Simulation summary

TiSiC$_2$ [P3m1] | PBE (remark: doubtful: it includes the strain energy of another functional's geometry) | E$_f$ -0.2 eV atom⁻¹
Al$_3$Ta$_2$N$_3$O$_4$ [I-4m2] | PW91 (remark: doubtful: it includes the strain energy of another functional's geometry) | E$_f$ -1.4 eV atom⁻¹
cubic SrF$_2$, -2% isotropic strain within the (110) plane | PBE+D3(BJ)+SOC (remark: without LO-TO splitting) | highest Γ-point phonon frequency 311 cm⁻¹; vs expt.: unstrained SrF2 (fluorite, Fm-3m): highest zone-centre phonon 383 cm⁻¹ (300 K)
SnAg$_2$In [Fm-3m], under 12 GPa | PBE | volume 19 Å^3/atom
Sn$_2$Ge$_5$Si$_5$ [P1], [010]–[001] shear strain: +1.5% | PET-OMAD-S (machine-learned potential) | strain-induced change in total energy 0.406 meV/atom | shearing stress (τ) 0.369 GPa
InGaS$_2$ [P4/mmm] | WC | electronic density of states near the Fermi level (within about 0.2 eV) 0.376 states/eV per atom
ZnSiN$_2$ [R3m], -1.6% isotropic strain within the (0001) plane | PBE | computed E$_g$ (direct) 0.704 eV
SiSn [Pmma], -2.4% biaxial strain in the (001) plane | PBEsol (remark: without LO-TO splitting) | highest Γ-point phonon frequency 434 cm⁻¹
SnGeSeTe [Pmc2$_1$] | mBJ | effective mass of electrons 0.26 m₀
2H-WS$_2$ [P6$_3$/mmc] | rVV10 | a-axis length 3.214 angstrom | c-axis lattice parameter 12.48 angstrom | ρ$_{calc}$ 7.376 g/cc | average nearest-neighbor distance 2.440 angstrom; vs expt.: a = 3.154, c = 12.362 Å (tungstenite), density 7.5 g/cm³ (hexagonal, 298 K)
SbOBr, nanosheet | revPBE | E$_{vac}$ − E$_{CBM}$ 4.7 eV
ZrAl [R-3m], on the lattice of TiAl | RPBE | electronic density of states near the Fermi level (within about 0.2 eV) 0.816 states/eV per atom | average Fermi velocity 5.040 10⁵ m/s